1. Si0.5Ge0.5(100)-(2×1), with one Cl on each dimer atom, surface Si atom (bonded to Si and 2 Ge, and to C of the adsorbate; 2.0 Å below the adsorbate-free surface's top heavy atom) beside reacted AlEt3 (split into C4H10AlCl (with Cl from the slab, with no bond to the surface) and C2H5 (on Si)), coverage 0.82 per nm²: r2SCAN+rVV10 (remark: one random arrangement of the alloy; other products may be lower) silicon–silicon bond length 2.37 angstrom, minimum Si–Ge bond length 2.40 angstrom, Si-Ge bond length (max) 2.44 angstrom, distance from surface Si to the bonded C atom of the adsorbate 1.87 angstrom